First-principles data

adsorbate-free Cu (111) facet, surface Cu atom (bonded to 9 Cu, and to Si of the adsorbate; level with the adsorbate-free surface's top heavy atom; one of 2 alike) beside the adsorbed product of the step SiH2Cl* → SiH2* + Cl* (earlier: SiH2Cl2 dissociates at its bond to Cl), areal coverage of 1.14 per square nanometer / RPBE ΔSCF on r2SCAN+rVV10 geometries (remark: its lab check passed, but had no case like this; the product may have lower forms) / EB(Cu 2p3/2) (EF = 0, calibrated to one experimental line): 932.99 eV / ΔEB(Cu 2p3/2) relative to the substrate line: 0.18 eV